CoNi4Si10 [Immm]
functional: MACE-MPA-0 (machine-learned potential)
K0: 176 GPa

GaAlAsSb [No. 156]
functional: PBEsol
K0: 61 GPa

Li3Al2GaS6 [No. 5]
functional: MACE-MPA-0+D3(BJ) (machine-learned potential)
K0: 27 GPa

WMo2S3Se3 [No. 8]
functional: PET-OMAD-S+D3(BJ) (machine-learned potential)
K0: 73 GPa

Hg3Sb2S2Cl8 [No. 12]
functional: SevenNet-l3i5+D3(BJ) (machine-learned potential)
K0: 26 GPa

HfZrN2 [No. 123]
functional: PBEsol
K0: 280 GPa

AgCuAl [No. 107]
functional: PBE
K0: 111 GPa

thorium(IV) silicate [No. 141]
functional: r2SCAN
K0: 177 GPa

Ni2GeSi [No. 26]
functional: PBE
K0: 149 GPa

Sn3SiGe3C [No. 160]
functional: PBE
K0: 61 GPa

InGaSc2O6 [No. 8]
functional: SevenNet-0 (machine-learned potential)
K0: 126 GPa

Mo2ZrTiO8 [No. 21]
functional: PET-OMat-S (machine-learned potential)
K0: 166 GPa